Simulation summary

BaSrCu2O4 (Amm2), at 600 K / r²SCAN / phonon frequency below which 50% of the heat is carried for a grain size of 100 nm: 70 cm⁻¹ / phonon frequency below which 90% of the heat is carried for a grain size of 100 nm: 326 cm⁻¹
MnF4 (I41/a) / HSE06 / high-frequency relative permittivity: 2.71 / refractive index n: 1.65 / birefringence magnitude: 0.094 / reflectivity below the band gap: 0.059 / optical polarizability: 5.21 Å³ per formula unit
ordered In₀.₁₂₅Ga₀.₈₇₅Sb (F-43m, no. 216) / r2SCAN+rVV10 / mean linear CTE at 300 K: 6.6 10⁻⁶/K / mean coefficient of linear thermal expansion from 300 to 1000 K: 7.0 10⁻⁶/K / fully quasi-harmonic thermal expansion coefficient at 300 K: 6.8 10⁻⁶/K / Gruneisen constant at 300 K: 0.78 / isochoric temperature derivative of pressure at 300 K: 1.1 MPa/K / zero-point lattice expansion ΔV/V: 0.32 % of volume
SrSF (Cmce, no. 64), for T = 300 K / r²SCAN / phonon thermal conductivity: 3.6 W/(m K) / isotopically pure lattice thermal conductivity: 3.6 W/(m K) / lattice thermal conductivity of a polycrystal with 100 nm grains: 2.6 W/(m K) / lattice thermal diffusivity: 1.9 mm²/s / ρc_v: 1.89 MJ/(m³ K) / specific-heat-weighted anharmonic phonon linewidth in percent of frequency: 2.2